With LDA, we obtain for Hf-doped anatase TiO2 (1 Hf replacing Ti per 8 f.u.) ((101) film at -2% biaxial strain, space group Cm, the ideal anatase cell's axes, single domain at 0 K and fixed strain) (remark: the same calculation in r2SCAN+rVV10 missed its lab check) a mean static permittivity of 41.0, a static permittivity normal to the film of 61.5, a static permittivity along a of 60.3, a static permittivity along b of 38.9 and a static permittivity along c of 23.7.
With LDA, we obtain for Al-doped tetragonal (P42/nmc) Hf0.5Zr0.5O2 with Al on 6.25% of cation sites and compensating vacancies on 1.56% of O sites (stress-free, one quasi-random Hf15Zr15Al2O63 cell) (remark: the same calculation in r2SCAN+rVV10 missed its lab check; the cell is held, and may deform if free; linear only in small fields; functionals disagree widely) a mean static permittivity (at fixed strain) of 41.6, a lowest principal static permittivity (at fixed strain) of 20.2, a middle principal static permittivity (at fixed strain) of 45.3 and a highest principal static permittivity (at fixed strain) of 59.2.
Calculations on monoclinic ZrO2, space group P21/c, doped with yttrium (6.25% of cation sites) and containing 1.56% compensating oxygen vacancies (stress-free, one quasi-random Zr30Y2O63 cell) with LDA yield a mean static permittivity (at fixed strain) of 19.0, a mean optical permittivity of 5.18, a lowest principal static permittivity (at fixed strain) of 16.0, a middle principal static permittivity (at fixed strain) of 19.6 and a highest principal static permittivity (at fixed strain) of 21.4.
With r²SCAN, we obtain for Y-doped tetragonal (P42/nmc) HfO2 with Y on 18.8% of cation sites and compensating vacancies on 4.69% of O sites (stress-free, one quasi-random Hf26Y6O61 cell) (remark: the same calculation in r2SCAN+rVV10 missed its lab check; the tetragonal cell is distorted, and is tetragonal only on average; linear only in small fields; nearer to cubic than to tetragonal) a mean static permittivity (at fixed strain) of 28.9, a lowest principal static permittivity (at fixed strain) of 25.8, a middle principal static permittivity (at fixed strain) of 26.9 and a highest principal static permittivity (at fixed strain) of 34.1.
With r²SCAN+rVV10, we obtain for 12.5 cat% Si-doped t-HfO2 (P42/nmc) with dopants filling, one after another, neighboring cation layers normal to the polar-phase a axis (stress-free, Hf28Si4O64 cell) (remark: this method missed its lab check; the tetragonal cell is distorted, and is tetragonal only on average) a mean static permittivity (at fixed strain) of 25.7, a lowest principal static permittivity (at fixed strain) of 17.3, a middle principal static permittivity (at fixed strain) of 29.4 and a highest principal static permittivity (at fixed strain) of 30.3.
Calculations on a SrTiO3/LaAlO3 superlattice (perovskite structure, (110) orientation) (1 and 1 cation planes in turn, stress-free, space group Pmma, pseudocubic axes a ≤ b, single domain at 0 K and fixed strain) with r²SCAN+rVV10 with PBEsol's Born charges and ε∞ (remark: this method missed its lab check; omits the quantum motion that keeps real SrTiO3 non-polar) yield a mean static permittivity of 40.4, a static permittivity normal to the layers of 49.0, a static permittivity along a of 37.2, a static permittivity along b of 37.2 and a static permittivity along c of 46.8.
With PBEsol, we obtain for tetragonal (P42/nmc) ZrO2 with S on 6.25% of the anion sites (stress-free, Zr32O60S4 cell) (remark: the same calculation in r2SCAN+rVV10 missed its lab check; the tetragonal cell is distorted, and is tetragonal only on average) a mean static permittivity (at fixed strain) of 34.4, a lowest principal static permittivity (at fixed strain) of 22.1, a middle principal static permittivity (at fixed strain) of 37.0 and a highest principal static permittivity (at fixed strain) of 44.1.
With r²SCAN, we obtain for Hf0.5Zr0.5O2, tetragonal, S.G. P42/nmc, 12.5% of cation sites occupied by Ce (clamped to the polar phase's (111) plane at -2% biaxial strain, in its own lowest orientation, one quasi-random Hf14Zr14Ce4O64 cell) (remark: the same calculation in r2SCAN+rVV10 missed its lab check; the tetragonal cell is distorted, and is tetragonal only on average) a mean static permittivity (at fixed strain) of 32.4, a static permittivity normal to the film (at fixed strain, with its fourfold axis at about 55° to the film's normal) of 32.1, a lowest principal static permittivity (at fixed strain) of 19.1, a middle principal static permittivity (at fixed strain) of 36.8 and a highest principal static permittivity (at fixed strain) of 41.3.
With PBEsol, we obtain for tetragonal (P42/nmc) Hf0.5Zr0.5O2 with Cd on 9.38% of the cation sites and compensating vacancies on 4.69% of the O sites (stress-free, one quasi-random Zr15Hf14Cd3O61 cell) (remark: the same calculation in r2SCAN+rVV10 missed its lab check; the tetragonal cell is distorted, and is tetragonal only on average; the cell is held, and may deform if free) a mean static permittivity (at fixed strain) of 31.0, a lowest principal static permittivity (at fixed strain) of 25.6, a middle principal static permittivity (at fixed strain) of 31.7 and a highest principal static permittivity (at fixed strain) of 35.6.
With r²SCAN+rVV10, we obtain for Zn-doped tetragonal (P42/nmc) ZrO2 with Zn on 3.12% of cation sites and compensating vacancies on 1.56% of O sites (clamped to the polar phase's (001) plane at 0% biaxial strain, in its own lowest orientation, one quasi-random Zr31ZnO63 cell) (remark: this method missed its lab check) a mean static permittivity (at fixed strain) of 49.0, a static permittivity normal to the film (at fixed strain, with its fourfold axis in the film's plane) of 65.0, a lowest principal static permittivity (at fixed strain) of 18.6, a middle principal static permittivity (at fixed strain) of 62.4 and a highest principal static permittivity (at fixed strain) of 66.0.
Calculations on Ge-alloyed polar Pca2₁ Hf0.5Zr0.5O2 with Ge on 6.25% of cation sites ((001) film at -1% biaxial strain, one quasi-random Hf15Zr15Ge2O64 cell) with r²SCAN+rVV10 (remark: not checked against measurements) yield a mean static permittivity (at fixed strain) of 22.9, a static permittivity normal to the film (at fixed strain) of 25.7, a mean optical permittivity of 4.86, a static permittivity along the long axis a (at fixed strain) of 18.8, a static permittivity along b (at fixed strain) of 24.2 and a static permittivity along the polar axis c (at fixed strain) of 25.7.
Calculations on Hf-substituted perovskite SrTiO3 (1 Hf on Ti sites per 4 formula units) ((001) film at -1% biaxial strain, space group P4, pseudocubic axes a ≤ b, single domain at 0 K and fixed strain) with r²SCAN+rVV10 with PBEsol's Born charges and ε∞ (remark: this method missed its lab check; functionals give different space groups; for one orientation of the dopants; the cell is polar, so this may be a frozen ferroelectric's response; omits the quantum motion that keeps real SrTiO3 non-polar) yield a mean static permittivity of 255, a static permittivity normal to the film of 42.5, a static permittivity along a of 361, a static permittivity along b of 361 and a static permittivity along c of 42.5.
Calculations on polar orthorhombic (Pca21) ZrO2 with Lu on 18.8% of the cation sites and compensating vacancies on 4.69% of the O sites (stress-free, one quasi-random Zr26Lu6O61 cell) with r²SCAN (remark: the polar phase is strongly distorted) yield a mean static permittivity (at fixed strain) of 29.1, a static permittivity along the long axis a (at fixed strain) of 23.7, a static permittivity along b (at fixed strain) of 26.7 and a static permittivity along the polar axis c (at fixed strain) of 36.8.
Calculations on Zr-doped anatase TiO2 (1 Zr replacing Ti per 16 f.u.) (stress-free, space group P-4m2, the ideal anatase cell's axes a ≤ b, single domain at 0 K and fixed strain) with r²SCAN+rVV10 with PBEsol's Born charges and ε∞ (remark: this method missed its lab check) yield a mean static permittivity of 51.3, a static permittivity along a of 63.7, a static permittivity along b of 63.7 and a static permittivity along c of 26.7.
Calculations on Sn-substituted perovskite SrTiO3 (7 Sn on Ti sites per 8 formula units) (one quasi-random cell, stress-free, space group P-1, pseudocubic axes a ≤ b ≤ c, single domain at 0 K and fixed strain) with LDA (remark: the same calculation in r2SCAN+rVV10 missed its lab check; omits the quantum motion that keeps real SrTiO3 non-polar) yield a mean static permittivity of 20.2, a static permittivity along a of 20.8, a static permittivity along b of 20.3 and a static permittivity along c of 19.5.
With r²SCAN+rVV10, we obtain for polar orthorhombic (Pca21) Hf0.5Zr0.5O2 with Nd on 18.8% of the cation sites and compensating vacancies on 4.69% of the O sites (stress-free, one quasi-random Hf13Zr13Nd6O61 cell) (remark: the polar phase is strongly distorted) a mean static permittivity (at fixed strain) of 26.3, a static permittivity along the long axis a (at fixed strain) of 23.1, a static permittivity along b (at fixed strain) of 26.6 and a static permittivity along the polar axis c (at fixed strain) of 29.3.
Calculations on monoclinic Hf0.5Zr0.5O2, space group P21/c, doped with yttrium (6.25% of cation sites) and containing 1.56% compensating oxygen vacancies (clamped to the polar phase's (111) plane at +2% biaxial strain, in its own lowest orientation, one quasi-random Hf15Zr15Y2O63 cell) with r²SCAN+rVV10 (remark: not checked against measurements) yield a mean static permittivity (at fixed strain) of 19.3, a static permittivity normal to the film (at fixed strain, with its long axis at about 55° to the film's normal, its twofold axis at about 55° to the film's normal and the normal within its obtuse angle) of 19.8, a mean optical permittivity of 4.78, a lowest principal static permittivity (at fixed strain) of 16.6, a middle principal static permittivity (at fixed strain) of 20.3 and a highest principal static permittivity (at fixed strain) of 20.8.
With r²SCAN, we obtain for polar o-phase (Pca21) HfO2 containing uncompensated O vacancies at a site concentration of 4.69% (stress-free, Hf32O61 cell) (remark: not checked against measurements) a mean static permittivity (at fixed strain) of 22.0, a mean optical permittivity of 5.31, a static permittivity along the long axis a (at fixed strain) of 20.0, a static permittivity along b (at fixed strain) of 23.9 and a static permittivity along the polar axis c (at fixed strain) of 22.1.
With LDA, we obtain for polar orthorhombic (Pca21) ZrO2 with Al on 6.25% of the cation sites and Ta on 6.25% of the cation sites ((001) film at -2% biaxial strain, one quasi-random Zr28Al2Ta2O64 cell) (remark: not checked against measurements) a mean static permittivity (at fixed strain) of 23.6, a static permittivity normal to the film (at fixed strain) of 26.6, a mean optical permittivity of 5.46, a static permittivity along the long axis a (at fixed strain) of 19.6, a static permittivity along b (at fixed strain) of 24.5 and a static permittivity along the polar axis c (at fixed strain) of 26.6.
Calculations on anatase TiO2 with 2 Nd for Ti and 1 O vacancy in 8 formula units (lowest arrangement found, stress-free, space group P1, the ideal anatase cell's axes a ≤ b, single domain at 0 K and fixed strain) with PBEsol (remark: the same calculation in r2SCAN+rVV10 missed its lab check; the anatase cell is probably only metastable; the anatase cell is partly reconstructed) yield a mean static permittivity of 18.8, a static permittivity along a of 25.1, a static permittivity along b of 15.7 and a static permittivity along c of 15.5.
Calculations on (Mg, Ta)-codoped t-ZrO2 (P42/nmc) with dopants on 3.12% and 6.25% of cation sites, respectively (stress-free, one quasi-random Zr29Ta2MgO64 cell) with r²SCAN+rVV10 (remark: this method missed its lab check; functionals disagree widely) yield a mean static permittivity (at fixed strain) of 62.3, a lowest principal static permittivity (at fixed strain) of 19.0, a middle principal static permittivity (at fixed strain) of 73.3 and a highest principal static permittivity (at fixed strain) of 94.7.
Calculations on polar orthorhombic (Pca21) ZrO2 with In on 6.25% of the cation sites and compensating vacancies on 1.56% of the O sites ((111) film at +2% biaxial strain, one quasi-random Zr30In2O63 cell) with LDA (remark: not checked against measurements) yield a mean static permittivity (at fixed strain) of 27.3, a static permittivity normal to the film (at fixed strain) of 26.1, a mean optical permittivity of 5.43, a static permittivity along the long axis a (at fixed strain) of 22.1, a static permittivity along b (at fixed strain) of 28.7 and a static permittivity along the polar axis c (at fixed strain) of 31.0.
With PBEsol, we obtain for tetragonal HfO2 (P42/nmc) (clamped to the polar phase's (101) plane at -2% biaxial strain, in its own lowest orientation) (remark: the same calculation in r2SCAN+rVV10 missed its lab check) a mean static permittivity (at fixed strain) of 52.0, a static permittivity normal to the film (at fixed strain, with its fourfold axis at about 45° to the film's normal) of 55.5, a lowest principal static permittivity (at fixed strain) of 17.4, a middle principal static permittivity (at fixed strain) of 56.9 and a highest principal static permittivity (at fixed strain) of 81.7.
With r²SCAN+rVV10, we obtain for polar orthorhombic (Pca21) ZrO2 with Ca on 9.38% of the cation sites and compensating vacancies on 4.69% of the O sites (stress-free, one quasi-random Zr29Ca3O61 cell) (remark: the polar phase is strongly distorted) a mean static permittivity (at fixed strain) of 27.4, a static permittivity along the long axis a (at fixed strain) of 24.3, a static permittivity along b (at fixed strain) of 26.2 and a static permittivity along the polar axis c (at fixed strain) of 31.8.
With PBEsol, we obtain for rutile TiO2 codoped with 2 In_Ti and 2 Ta_Ti per 8 f.u. (lowest arrangement found, stress-free, space group Ima2, the ideal rutile cell's axes a ≤ b, single domain at 0 K and fixed strain) (remark: the same calculation in r2SCAN+rVV10 missed its lab check; undoped rutile TiO2 comes out much too soft) a mean static permittivity of 97.8, a static permittivity along a of 98.4, a static permittivity along b of 98.4 and a static permittivity along c of 96.7.
With HSE06, we obtain for P21/c monoclinic Hf0.5Zr0.5O2 with 6.25% Gd and 6.25% Sc cation-site substitution and 3.12% compensating O-site vacancies (stress-free, one quasi-random Hf14Zr14Gd2Sc2O62 cell) a mean static permittivity (at fixed strain) of 17.9, a lowest principal static permittivity (at fixed strain) of 15.3, a middle principal static permittivity (at fixed strain) of 18.3 and a highest principal static permittivity (at fixed strain) of 20.0.
Calculations on monoclinic (P21/c) ZrO2 with Zn on 3.12% of the cation sites and W on 3.12% of the cation sites (stress-free, one quasi-random Zr30ZnWO64 cell) with r²SCAN yield a mean static permittivity (at fixed strain) of 21.0, a lowest principal static permittivity (at fixed strain) of 17.2, a middle principal static permittivity (at fixed strain) of 22.0 and a highest principal static permittivity (at fixed strain) of 23.7.
With r²SCAN+rVV10, we obtain for polar o-phase (Pca21) Hf0.5Zr0.5O2 containing uncompensated O vacancies at a site concentration of 1.56% ((111) film at 0% biaxial strain, one quasi-random Hf16Zr16O63 cell) (remark: not checked against measurements) a mean static permittivity (at fixed strain) of 22.9, a static permittivity normal to the film (at fixed strain) of 23.2, a mean optical permittivity of 5.09, a static permittivity along the long axis a (at fixed strain) of 20.2, a static permittivity along b (at fixed strain) of 24.8 and a static permittivity along the polar axis c (at fixed strain) of 23.9.
Calculations on Ce-alloyed polar Pca2₁ HfO2 with Ce on 6.25% of cation sites ((111) film at -1% biaxial strain, one quasi-random Hf30Ce2O64 cell) with r²SCAN+rVV10 (remark: not checked against measurements) yield a mean static permittivity (at fixed strain) of 21.6, a static permittivity normal to the film (at fixed strain) of 22.4, a mean optical permittivity of 4.88, a static permittivity along the long axis a (at fixed strain) of 19.2, a static permittivity along b (at fixed strain) of 23.1 and a static permittivity along the polar axis c (at fixed strain) of 22.4.
Calculations on monoclinic (P21/c) Hf0.5Zr0.5O2 with Y on 12.5% of the cation sites, Ti on 6.25% of the cation sites and compensating vacancies on 3.12% of the O sites (stress-free, one quasi-random Hf13Zr13Y4Ti2O62 cell) with r²SCAN+rVV10 yield a mean static permittivity (at fixed strain) of 19.3, a lowest principal static permittivity (at fixed strain) of 15.5, a middle principal static permittivity (at fixed strain) of 19.9 and a highest principal static permittivity (at fixed strain) of 22.4.
With r²SCAN+rVV10 with PBEsol's Born charges and ε∞, we obtain for rutile TiO2 codoped with 1 Al_Ti and 1 Ta_Ti per 8 f.u. (lowest arrangement found, (110) film clamped to the lattice of IrO2, space group Cm, the ideal rutile cell's axes a ≤ b, single domain at 0 K and fixed strain) (remark: this method missed its lab check; for one orientation of the dopants; the cell is polar, so this may be a frozen ferroelectric's response; undoped rutile TiO2 comes out much too soft) a mean static permittivity of 181, a static permittivity normal to the film of 93.6, a static permittivity along a of 165, a static permittivity along b of 165 and a static permittivity along c of 211.
Calculations on a (110) superlattice of rutile TiO2 and GeO2 (1 and 3 cation planes in turn, stress-free, space group Pmm2, the ideal rutile cell's axes a ≤ b, single domain at 0 K and fixed strain) with PBEsol (remark: the same calculation in r2SCAN+rVV10 missed its lab check; functionals disagree on whether it's polar; the cell is polar, so this may be a frozen ferroelectric's response; undoped rutile TiO2 comes out much too soft) yield a mean static permittivity of 34.3, a static permittivity normal to the layers of 20.8, a static permittivity along a of 25.0, a static permittivity along b of 25.0 and a static permittivity along c of 53.0.